DFT results

## monoclinic AgGaSSe in Pm
DFT (PBEsol) results
remark: doubtful
lattice parameter along the a axis: 3.856 angstrom
mean nearest-neighbour (NN) spacing: 2.510 angstrom

## monoclinic Ag2GeMnO4 in Pc
PBE+U results
cell volume per atom: 14.9 Å^3/atom

## tetragonal ruthenium hafnium tantalum silicide Ru4HfTaSi4 in P4/mmm
r2SCAN meta-GGA results
density of states within about 0.2 eV of the Fermi energy: 0.473 states/eV per atom

## tetragonal intermetallic RuNi3CuAl5 in P4mm, applied [100]–[001] shear of +2.4%
MACE-MPA-0 (machine-learned potential) results
strain energy per atom: 2.319 meV/atom
τ: 2.458 GPa

## CuAlCr4S8 in F-43m, -1% biaxial strain in the (111) plane
DFT (PBE) results
total magnetic moment per atom: 0.85 Bohr magnetons per atom

## monoclinic LuO7ScSi2 in C2
DFT (PBE) results
CBM effective mass: 2.14 m_e

## LiLaNb2O7 in I-4m2
r2SCAN meta-GGA results
formation enthalpy: -3.13 eV per atom

## monoclinic ClFeO in P2/c, uniaxial strain ε = -0.5% along [100]
DFT-LDA results
largest on-site spin moment: 3.779 μ_B

## NaBe4VO7 in P63mc
r2SCAN meta-GGA results
total magnetic moment per atom: 0.00 Bohr magnetons per atom

## HfPtS4 in P2/m, -4.5% uniaxial strain along [001]
DFT-LDA results
cell volume per atom: 18.6 Å^3/atom

## LaGdO2Te in P3m1
HSE06 hybrid DFT results
largest on-site spin moment: 6.859 μ_B

## infinite-layer CaCuO2
DFT (PBEsol) results
stiffness matrix element C13: 34.39 GPa
stiffness matrix element C33: 190.4 GPa
stiffness matrix element C44: 39.39 GPa
Poisson's ratio from the Hill-averaged bulk and shear moduli: 0.278
longitudinal wave velocity of the polycrystalline aggregate: 6.835 km s⁻¹
transverse acoustic velocity v_T in polycrystalline form: 3.793 km s⁻¹

## orthorhombic manganese iron platinum boride MnFe2PtB2 in Cmm2
DFT (PBEsol) results
density of states within about 0.4 eV of the Fermi energy: 0.791 states/eV per atom
spin polarisation of the electronic states near the Fermi level: -4.68 %
largest on-site spin moment: 2.122 μ_B

## tetragonal sodium potassium cobalt fluoride NaKCoF4 in I4mm
PET-OMat-S (machine-learned potential) results
lowest optical phonon frequency at Γ (imaginary shown as negative): -77.79 1/cm

## tetragonal CGeSi2 in P-4m2
DFT (PBEsol) results
cell volume per atom: 15.0 Å^3/atom

## Cu5FeSe6 in P3m1, -3% biaxial strain in the (0001) plane
DFT (PBEsol) results
cell volume per atom: 18.2 Å^3/atom

## trigonal Cd2SSe in P3m1
HSE06 hybrid DFT results
theoretical smallest valence-to-conduction band gap at the same k-point: 1.764 eV

## orthorhombic AsGa2In2P3 in Pmm2
DFT (PBEsol) results
formation enthalpy: -0.27 eV per atom

## rhombohedral yttrium scandium indium nitride YSc2In2N5 in R3m, uniaxial strain ε = -0.75% along [1-100]
DFT (PBE) results
theoretical smallest valence-to-conduction band gap at the same k-point: 1.132 eV

## monoclinic GeO8Si3 in C2/m, uniaxial strain ε = -1% along [001]
rigid-ion Morse (force field) results
cell volume per atom: 8.6 Å^3/atom

## rhombohedral copper zinc selenide CuZnSe2 in R3m, +1% biaxial strain parallel to (0001)
r2SCAN meta-GGA results
theoretical band-gap energy: 0.00 eV

## WTi3 in R-3m
r2SCAN meta-GGA results
density of states within about 0.2 eV of the Fermi energy: 1.703 states/eV per atom
avg. Fermi velocity v_F: 2.783 10⁵ m/s

## Sc3Fe2AlO9 in Cmmm
PET-OMat-S (machine-learned potential) results
lowest optical phonon frequency at Γ (imaginary shown as negative): -267.4 1/cm

## hafnium zirconium selenide Hf4ZrSe10, freestanding sheet
DFT-LDA results
electron affinity χ: 5.29 eV

## Bi3S6Sb, freestanding sheet
HSE06 hybrid DFT results
theoretical band-gap energy: 1.44 eV

## monoclinic indium gallium aluminum nitride InGa3Al2N6 in Cm, uniaxial strain ε = +2% along [010]
RPBE results
theoretical smallest valence-to-conduction band gap at the same k-point: 2.017 eV

## WSeTe, sheet, +1% biaxial strain in its plane
DFT (PBE) results
remark: doubtful
ionization potential: 4.59 eV

## monoclinic Ca3O6S in P21/m
DFT (PBEsol) results
theoretical band-gap energy: 3.56 eV

## monoclinic GeN8Si2Sn3 in Pm
DFT (PBEsol) results
cell volume per atom: 13.4 Å^3/atom

## rhombohedral GeSeSr4Te4 in R3m
PW91 results
orientationally averaged effective hole mass (harmonic average): 0.513 m_e

## NaLiNb2O4 in P-3m1
PET-MAD-S 1.6 (machine-learned potential) results
bulk elastic modulus: 136 GPa

## beta-NaFeO2-type GeN2Zn, +4.5% biaxial strain parallel to (001)
DFT-LDA results
CBM effective mass: 0.16 m_e